Calculations on Ag1 Au1 K4 P2 in C2/m with DFT (PBEsol) yield a ρ of 3.983 g/cm³, a ⟨dNN⟩ of 2.852 Å, a unit-cell parameter a of 7.515 Å, a lattice parameter b of 9.748 Å, a c-axis lattice parameter of 5.955 Å and a ∠(a, c) of the conventional cell of 90.44 deg.

With DFT (PBE), we obtain for Cu2 Ni1 Sn1(100) surface in Ama2 (slab thickness = 4.3 Å) a ⟨dNN⟩ of 2.549 Å, a film thickness measured between the outermost atomic centers of 2.719 Å and a minimum interatomic distance of 2.451 Å.

With vdW-DF-cx, we obtain for the (100) surface of V2RhCoGe2 in Pmn21 (5.6 Å film) (remark: doubtful: it includes the strain energy of another functional's geometry) an E_surf of 2.2 J/m^2.

Calculations on O8 Si2 Sn1 Zr1 in P1 with MS2 (remark: doubtful: it includes the strain energy of another functional's geometry) yield a formation energy from the elements of -2.6 eV atom⁻¹.

With DFT (PBE), we obtain for vanadium on the Ti site in Ba1 O6 Sr1 Ti2 in Imm2 (1-in-8 replacement) a unit-cell parameter a of 5.658 Å, a lattice parameter b of 7.942 Å, a c-axis lattice parameter of 5.673 Å, an average distance from the impurity site to the 6 nearest atoms of 1.977 Å and a volume change per atom of -0.736 %.

Calculations on a neutral C vacancy defect (site 1 of 4) in ordered Ge0.5Si4.5C2 in Cm (42-atom cell, chemical potentials of the pure elements) with MACE-MPA-0 (machine-learned potential) (remark: doubtful: it relaxed to a cell whose proportions differ from the given one's by over 8%) yield a defect formation energy of 1.1 eV.

Calculations on I1 Li1(10-10) surface in P63mc (slab thickness = 7.9 Å) with PBE+D3(BJ) yield an E_surf of 0.2 J/m^2.

Calculations on a neutral Si vacancy defect (site 2 of 3) in C4 Si3 Ta1 in P3m1 (simulation box of 32 atoms) with DFT (PBE) yield a mean outward displacement of first-shell atoms from the defect site of 0.198 Å and a maximum atomic displacement in the host lattice of 0.219 Å.

Calculations on In4Ga2AsP5 in Cm with r2SCAN meta-GGA yield a hole conductivity effective mass (directional harmonic mean) of 0.182 m₀ and an energy relative to the composition-weighted average of In2GaP3 and In2GaAs3 in their Imm2 forms of -0.581 meV per atom.

Calculations on a neutral O interstitial in tetragonal BiOBr in P4/nmm (24-atom cell) with PBE0@PBE yield a theoretical largest gap near EF of 3.828 eV and a theoretical HOMO-LUMO gap of 3.828 eV. Measurements on undoped BiOBr (P4/nmm) find an optical gap of 2.64 eV (powder, indirect, diffuse reflectance Tauc plot).

With DFT-LDA, we obtain for zinc-blende GaSb in F-43m (remark: doubtful: the gap is so narrow that the bands may be crossed or inverted) a theoretical band gap of 0.1 eV. Experiment gives it a band gap of 0.72 eV (sphalerite, at Γ).

With PET-OMat-S (machine-learned potential), we obtain for Ge1 Ni2 Pd2 Si3 in Pm a formation energy from the elements of -0.4 eV atom⁻¹.

Calculations on Nb1 Si4 W1(010) surface in P21/m (slab thickness = 6.9 Å) with DFT (PBE) yield a DOS within ~0.2 eV of EF of 0.652 states/eV per atom.

With revPBE, we obtain for cotunnite SrF2 a theoretical lowest direct band-gap energy E_dir of 7.599 eV.

With DFT (PBE), we obtain for Be3 S2 Te2 Zn1 in R3m (remark: without LO-TO splitting) a highest Γ-point phonon frequency of 588 cm-1.

With DFT (PBEsol), we obtain for N3 Ta1 W2 in P-62m (remark: doubtful) a DOS within ~0.2 eV of EF of 0.458 states/eV per atom.